First-principles data

crystal; symmetry; theory; remark; mixing energy relative to BaPbTi2O6 and BaCaTi2O6 in the P4mm structure [meV per atom]
Ba2CaPbTi4O12; I4mm; r2SCANh; doubtful: it includes the strain energy of another functional's geometry; 1.959